DFT results

| compound | symmetry | system | theory | remark | result | experimental value |
|---|---|---|---|---|---|---|
| CdZnS2 | P63mc | - | PBEsol | - | formation energy from the elements -0.7 eV atom⁻¹ | - |
| ZnPbSn2P3Sb | P1 | ε_biax = -0.5% in the (100) plane | GAM | - | calculated lowest direct band-gap energy E_dir 0.831 eV | - |
| Ga2Al3P2N3 | R3m | - | HSE06 | - | calculated bandgap 0.0 eV | - |
| Sn3PtS4Se2Te2 | P1 | - | rVV10 | - | incompressibility 37 GPa | - |
| HfNbO4 | I-4m2 | at 8 GPa | WC | - | electronic density of states near the Fermi level (within about 0.2 eV) 0.738 states/eV per atom | - |
| In2O3 (indium oxide) | P6_3/mmc | at p = 2 GPa | LC-ωPBE+SOC | - | lowest Γ-point phonon frequency excluding acoustic modes (imaginary reported as negative) 71.31 cm^-1 | - |
| RbSr2Ca3 | P4/mmm | - | r²SCAN | - | V/N 54 Å³/atom | - |
| LiIrBi2O6 (lithium iridium bismuth oxide) | R3 | ε_biax = -3.6% in the (11-20) plane | mBEEF | - | electronic density of states near the Fermi level (within about 0.2 eV) 0.441 states/eV per atom | - |
| stannite Ag2ZnSnTe4 | - | - | r²SCAN | - | V/N 32 Å³/atom | - |
| Cu2Ga3 intermetallic | P-3m1 | - | PET-OMAD-S (machine-learned potential) | - | lowest Γ-point phonon frequency excluding acoustic modes (imaginary reported as negative) 75.12 cm^-1 | - |
| Ca3AgMg2 intermetallic | P4/mmm | - | r²SCAN | - | ρλ along the c-axis 12.35 10⁻¹⁶ Ω m² | - |
| BaSrNF | R3m | - | PET-MAD-S 1.6 (machine-learned potential) | - | formation energy from the elements -2.0 eV atom⁻¹ | - |
| CdHgZn2S4 | Cm | +1.5% uniaxial strain along [010], other dimensions held | PBEsol | - | strain energy per atom 1.490 meV per atom; σ_uniaxial (tensile > 0) 1.437 GPa | - |
| Ti2TaN3 (titanium tantalum nitride) | I4/mmm | - | PBEsol | - | electronic density of states near the Fermi level (within about 0.2 eV) 0.419 states/eV per atom; isotropic shear modulus μ (Hill approximation) 185.7 GPa; Young's modulus E in the Hill approximation 466.1 GPa; elastic modulus C11 554.0 GPa; elastic modulus C12 264.3 GPa; elastic modulus C13 131.6 GPa | - |
| CrSi2 (chromium silicide) | P4/mmm | - | OFR2 | not the ground state | formation energy from the elements -0.1 eV atom⁻¹ | CrSi2 (P6222): formation enthalpy -23.1 kcal/mol (298 K) |
| SrLaAgSeTe2 | Cmcm | - | PBEsol | - | calculated bandgap 1.0 eV | - |
| SrMgAuAg intermetallic | R3m | - | LAK | - | V/N 27 Å³/atom | - |
| Sr2RuGa intermetallic | R3m | at p = 3 GPa | OFR2 | - | electronic density of states near the Fermi level (within about 0.2 eV) 0.849 states/eV per atom; mean magnitude of the group velocity on the Fermi surface 3.220 10⁵ m/s | - |
| Ga2Al3As5 (gallium aluminum arsenide) | Cm | at p = 4 GPa | optB88-vdW | - | calculated lowest direct band-gap energy E_dir 1.658 eV | - |
| Ga2GeS | I-42d | - | PBEsol | doubtful | static ε_r 18 | - |
| Ba2CrTaO6 (barium chromium tantalum oxide) | Fm-3m | - | r²SCAN | not the ground state | maximum zone-centre vibrational frequency of the computational cell 790.9 cm^-1; largest on-site spin moment 2.553 Bohr magnetons | - |
| BiSb3P4Se4 | P1 | - | rVV10 | - | formation energy from the elements 0.0 eV atom⁻¹ | - |
| BaLaAuGa | F-43m | - | r²SCAN | without LO-TO splitting | maximum zone-center phonon frequency (no LO-TO splitting) 112 cm^-1 | - |
| K2Na2SeTe | P4mm | - | PBEsol | doubtful | hole eff. mass (directional harmonic avg.) 0.723 m_0 | - |